First-principles data

At the rev-vdW-DF2 level, the dissociation step *CCHCHC → *CHCHC + *C on the (0001) facet of Ru shows a TS bond distance of the cleaving C–C bond of 2.00 Å, a magnitude of the TS imaginary frequency with the slab atoms held fixed of 451 1/cm, a net QTAIM charge on the adsorbate in the transition state of -1.14 e and a zero-point energy correction to the forward activation energy of -0.06 eV.